Computed values

Q³ α-cristobalite SiO2(101) surface (4.9 SiOH nm⁻²), band of the symmetric C-H stretch of CH3 bonded to C (6 modes per cell) at the reacting site after the step O-H* + Mo(NtBu)2(NMe2)2 → O-Mo(NtBu)2(NMe2)* + HNMe2, computational cell 1.6 nm² in area
functional: r2SCAN+rVV10
remark: the product may have lower forms
mean length of the stretching bonds: 1.093 Å
Cartesian force constant between the bond's two atoms (along the bond): 29.8 eV/Å²

dimerized Si(100)-(2×1) slab with one Si–OH and one Si–H bond per dimer (all Si–OH on the same side of the row), band of the N-C stretch of CH3 bonded to N (mixed with the N-C stretch of CH2 bonded to C and N; skeletal bend at Hf bonded to three N and O; the higher in wavenumber of 2 such; 2 modes per cell) at the reacting site after the step O-H* + Hf(NEtMe)4 → O-Hf(NEtMe)3* + HNEtMe, computational cell 1.2 nm² in area
functional: r2SCAN+rVV10
remark: the product may have lower forms
mean length of the stretching bonds: 1.451 Å
Cartesian force constant between the bond's two atoms (along the bond): 19.9 eV/Å²
share of the named motion in the band: 26 %